{"formula": "ZnAl", "sg": "P4/mmm", "xc": "r2SCAN", "cell length a [Å]": 2.805, "unit cell dimension c [Å]": 3.895}
{"formula": "NaBa3Ru2O9", "sg": "P-3m1", "case": "strontium substitutional on barium (site 1 of 2), 1 out of 6", "xc": "r2SCAN", "cell length a [Å]": 5.710, "unit cell dimension c [Å]": 7.103, "⟨d⟩ from the doped site to its 12 NNs [Å]": 2.820, "volumetric strain based on volume per atom [%]": -1.119}
{"formula": "Fe5Ni", "sg": "C2/m", "xc": "PBEsol", "remark": "not the ground state", "cell length a [Å]": 4.180, "cell parameter along the b axis [Å]": 7.256, "unit cell dimension c [Å]": 4.189, "theoretical density [g/cc]": 9.347, "average nearest-neighbour interatomic distance [Å]": 2.391, "cell angle beta (conventional cell) [deg]": 109.1}
{"formula": "Sc8Si3Te4Se", "sg": "R-3m", "xc": "r2SCAN", "cell length a [Å]": 7.986, "unit cell dimension c [Å]": 20.03}